{"compound": "WCl5 on p(2×1)-O/W(110), 0.5 ML O in threefold hollows", "system": "adsorbed without dissociation, 0.88/nm²", "method": "r2SCAN+rVV10", "remark": "partly dissociated, with a bond stretched by over 18%; at best metastable, as a reacted form is lower in r2SCAN+rVV10", "shortest bond from adsorbate Cl to surface W [Å]": 2.51, "shortest bond from adsorbate W to surface O [Å]": 2.05, "largest change in W-Cl bond length on adsorption [Å]": 0.495}